First-principles data

| compound | case | theory | remark | alloy formation energy referenced to the corresponding AlGa5Se6 and AlIn5Se6 sheets [meV atom⁻¹] |
|---|---|---|---|---|
| AlInGa4Se6 | 2D sheet | PBE+D3 | doubtful: it includes the strain energy of another functional's geometry | 4.309 |